Compound; Symmetry; System; Functional; Remark; Result; experimental value
clean Al(111); -; "Ga atom (in C4H10Ga; bonded to 2 C, and to 3 Al of the surface) of reacted GaEt3 (split into C4H10Ga (on Al) and C2H5 (on Al)), coverage 0.91 per nm²"; PBEsol ΔSCF on r2SCAN+rVV10 geometries; "its lab check passed, but had no case like this; its calibration, in a metal, may not carry over; other products may be lower"; Ga 2p3/2 binding energy (referenced to the Fermi level, calibrated to one measured line) 1116.10 eV; -
S_O defect near the amorphous HfO2/1L MoS2 interface; -; 0.9 Å into the amorphous HfO2 from interface 2, at a site bonded to 3 Hf, Fermi level at the VBM of monolayer MoS2, against orthorhombic S8 and O2 molecules; HISS; "one site in one model; a nearby site is lower; a lower state of another sort isn't counted; includes a wider rearrangement of the stack; not checked against measurements"; ΔEf, charge state +2 -0.63 eV; -
Si0.5Ge0.5 (100) (2×1) dimer-reconstructed surface, one H per dimer atom, partly Cl-substituted (4.9 Cl/nm² in place of H); -; recoil ejection of SiCl from the surface, kick along the outward normal to the group SiCl as a whole, which has 3 Si-Ge bonds to the surface and whose Si lies 2.03 Å below the highest atom, 1.22 nm² cell at 0 K; r²SCAN; not checked against measurements; neutral SiCl removal energy at frozen geometry 5.79 eV; -
cubic aluminum antimonide; -; Se replacing Sb; G0W0@r2SCAN + r2SCAN+rVV10 relaxation energies; "spin-orbit coupling matters here, and is left out; not converged with the cell's size; not checked against measurements"; (+/0) donor level above the valence band 1.70 eV; AlSb (F-43m): defect level below the conduction band = 0.147 eV (for Se, donor)
clean Co(0001); -; "surface Co atom (bonded to 9 Co, and to Cl of the adsorbate; 0.1 Å above the adsorbate-free surface's top heavy atom; one of 5 alike) beside the adsorbed product of the step AlCl3 → AlCl2* + Cl*, coverage 1.19 per nm²"; r2SCAN+rVV10; the product may have lower forms; "lower end of the Co–Co bond-length range 2.41 angstrom; longest Co–Co bond length 2.54 angstrom; Co(surface)-Cl(adsorbate) bond distance 2.53 angstrom"; -
dinickel silicide; Pnma; Ge replacing Ni, the lowest of the inequivalent sites; RPBE on r2SCAN geometries; not checked against measurements; defect formation energy of dissolved Ge, chemical potentials fixed by bulk Ge and bulk Ni 2.47 eV; -
β-gallium oxide; C2/m; complex formed by Ti replacing Ga and Si replacing Ga, charge +1, at a 4-fold site of Ga and a 6-fold site of Ga, Cs symmetry, local vibrational mode: the highest of 4; r²SCAN; its lab check passed, but had no case like this; "harmonic vibrational wavenumber 893 cm-1; harmonic frequency with the defect's ²⁸Si replaced by ³⁰Si 881 cm-1"; -
LaF3(0001); -; top La atom (originally bonded to 9 F) carrying 3 CF3COO (the surface has 3 F fewer), 1.33 nm² cell; r2SCAN+rVV10; -; "Bader charge of the La atom 2.38 e; total ligand charge by Bader partitioning -2.39 e; outward relaxation of the La atom 0.00 angstrom; shortest bond length between the La atom and the surface 2.39 angstrom; number of remaining La–surface bonds 7"; -
aqueous reaction GeH3-OH + H3O⁺ (acid hydrolysis of the Ge-O bond); -; 3 further explicit waters, etchant at 1 mol/L, associative path; LC-ωPBE-D3(BJ)/SMD//B3LYP-D4; this method missed its lab check; "activation free energy at 25 °C (largest rise from the reactants or any earlier minimum) 36.2 kJ mol⁻¹; common logarithm of the transition-state theory (TST) rate per bond per second in 1 molar etchant at 25 °C 6.5"; -
AlEt3 adsorbed on hydroxylated wurtzite ZnO(0001), with 5.6 bridging OH per nm²; -; coverage 0.92 per nm², intact; rev-vdW-DF2//r2SCAN+rVV10; "not checked against measurements; the slab has an unscreened polarization field; counts from the monomer, though the vapour can be largely dimers; at best metastable, as a reacted form is lower in r2SCAN+rVV10; a bond of the surface opens"; adsorption energy E_ads (negative = exothermic) -2.32 eV; -
an O vacancy near the interface of SiO2 on GaN(1-100); -; 0.7 Å into the amorphous SiO2 from interface 1, total charge 0, reaction: the O vacancy + H2 → 2 H on its cations; HISS; "one path at one site in one model; an end point may not be fully relaxed; the path dips below its start; not checked against measurements"; ΔEIS vs. neutral site + H2(g) 0.33 eV; -
Br-for-OH exchanged (6.9 nm⁻²) reconstructed amorphous InGaZnO4 with OH; -; recoil ejection of InBr from the surface, kick along the outward normal to the group InBr as a whole, which has 3 In-O and 2 In-Br bonds to the surface and whose In lies 1.83 Å below the highest atom, 1.16 nm² cell at 0 K, one trajectory after a recoil of 8.896 eV, the departing fragment being the kicked atoms with any ligands that hung on them, less any that have broken away; r2SCAN molecular dynamics; a learned potential made the glass; "departing fragment's kinetic energy normal to the surface at 197.04 fs 1.06 eV; departing fragment's kinetic energy normal to the surface at 248.04 fs 0.91 eV; departing fragment's kinetic energy normal to the surface at 305.03 fs 0.62 eV; departing fragment's kinetic energy normal to the surface at 374.03 fs 0.56 eV; departing fragment's kinetic energy normal to the surface at 437.03 fs 0.57 eV"; -